First-principles data

With revTPSS, we obtain for TiMoCSi [R3m, No. 160] (remark: doubtful: it includes the strain energy of another functional's geometry) a formation enthalpy of -0.5 eV per atom.
With MS-B86bl, we obtain for MnLiNa$_{2}$H$_{6}$ [P$\bar{3}$m1, No. 164] a maximum spin magnetic moment on a single atom of 1.975 Bohr magnetons.
With RS-DDH, we obtain for C$_{6}$H$_{6}$BrN [P2$_{1}$/m, No. 11] (at p = 3 GPa) a computed band gap E$_{g}$ of 5.7 eV.
With rMS-RPBEl, we obtain for MoTaTi$_{2}$C$_{3}$ [P$\bar{1}$, No. 2] a D(E) averaged from about 0.4 eV below to about 0.4 eV above E$_{F}$ of 0.418 states/eV per atom.
With GGA-PBEsol, we obtain for Mg$_{5}$Hg$_{3}$S$_{7}$Se [P3m1, No. 156] (+2% biaxial (0001) strain at constant perpendicular cell length) a m$_{e}$* of 0.12 m0.
With GGA-PBEsol, we obtain for CaC$_{2}$ [I4/mmm, No. 139] (at p = 6 GPa) a static relative permittivity of 9.
Calculations on In$_{5}$Sb$_{3}$S [P6$_{3}$/mcm, No. 193] with PET-OMAD-S (machine-learned potential) yield a lowest optical-branch frequency at the BZ center (negative for an imaginary mode) of -41.69 cm^-1.
With r²SCAN, we obtain for Li$_{2}$Pt$_{2}$La$_{4}$In$_{7}$Mg [P1, No. 1] a D(E) averaged from about 0.4 eV below to about 0.4 eV above E$_{F}$ of 0.594 states/eV per atom.
Calculations on InRh$_{2}$Nb$_{2}$Sb [I$\bar{4}$2d, No. 122] with PET-OMAD-S (machine-learned potential) yield a bulk modulus of 154 GPa.
Calculations on Cu$_{3}$Mn$_{2}$Ge [P6$_{3}$/mmc, No. 194] with PBEsol+DMFT (remark: not the ground state) yield a largest lasting magnetic moment of any d shell in the paramagnetic regime of 3.697 Bohr magnetons and a maximum instantaneous local moment of a d shell of 3.806 Bohr magnetons.
With r²SCAN, we obtain for SnCu$_{6}$ [R$\bar{3}$m, No. 166] (ε$_{biax}$ = +0.75% in the (10$\bar{1}$0) plane) a mean atomic volume of 13 Å3/atom.
With GGA-PBEsol, we obtain for Co$_{2}$MgGe [P4/mmm, No. 123] an elastic stiffness constant C$_{12}$ of 69.49 GPa, an elastic stiffness constant C$_{13}$ of 137.3 GPa, an elastic stiffness constant C$_{33}$ of 195.5 GPa, an elastic stiffness constant C$_{44}$ of 104.8 GPa, a maximum spin magnetic moment on a single atom of 0.070 Bohr magnetons and a ν$_{H}$ of 0.286.
With PET-OMAD-S (machine-learned potential), we obtain for Ag5Cu3 [P2/m] (+1.6% biaxial strain in the (001) plane) a mean atomic volume of 15 Å3/atom.
Calculations on Cd$_{2}$Mg$_{2}$RbKCs$_{2}$Sb$_{4}$ [Fmm2, No. 42] ([100] axis strained uniaxially by -1.2%) with r²SCAN yield a reciprocal of the direction-averaged inverse hole effective mass of 0.417 m0, an E$_{strain}$ of 0.741 meV per atom and a uniaxial tensile stress (negative in compression) of -0.558 GPa.
With MACE-MPA-0 (machine-learned potential), we obtain for Ga$_{4}$B$_{3}$N$_{7}$ [R3, No. 146] a bulk modulus of 216 GPa.
With r²SCAN, we obtain for PtZn$_{2}$O$_{4}$ [Imma, No. 74] (Imma ordering, 46% unlike pairs) a crystal density of 8.110 g/cm3, a mean nearest-neighbour distance of 1.958 Å, a cell length a of 6.403 Å, a cell parameter along the b axis of 6.472 Å and a lattice constant c of 7.706 Å.
Calculations on tetragonal Cr$_{2}$B with GGA-PBEsol yield a D(E) averaged from about 0.2 eV below to about 0.2 eV above E$_{F}$ of 0.863 states/eV per atom.
Calculations on Al$_{6}$CuZnLa$_{6}$Si$_{4}$ [P$\bar{6}$2m, No. 189] with PET-MAD-S 1.6 (machine-learned potential) (remark: without LO-TO splitting) yield an ω$_{max}$(Γ) of 274 cm^-1.
Calculations on ordered Hf$_{0.75}$Ti$_{0.25}$P [P$\bar{6}$m2, No. 187] (P$\bar{6}$m2 ordering, 50% unlike pairs) with PET-OMAD-S (machine-learned potential) yield a formation enthalpy of -1.3 eV per atom.
With r²SCAN, we obtain for ZnPb$_{3}$STe$_{3}$ [R3m, No. 160] a formation enthalpy of -0.4 eV per atom.
With PET-OMAD-S (machine-learned potential), we obtain for ZnPtHfMg [P4$_{2}$/mmc, No. 131] (ε$_{biax}$ = +2.4% in the (001) plane) an E$_{strain}$ of 6.757 meV per atom and a mean in-plane normal stress in the tension-positive convention of 2.727 GPa.
Calculations on In$_{2}$CaO$_{4}$ [Fd$\bar{3}$m, No. 227] with r²SCAN yield a m$_{e}$* of 0.31 m0.
With r²SCAN, we obtain for AgBaAsS$_{4}$ [I$\bar{4}$, No. 82] (remark: doubtful) a reciprocal of the direction-averaged inverse hole effective mass of 1.702 m0.
Calculations on CuNb$_{6}$AsP [P$\bar{6}$, No. 174] (ε$_{biax}$ = +2.4% in the (0001) plane) with HSE yield a mean atomic volume of 17 Å3/atom.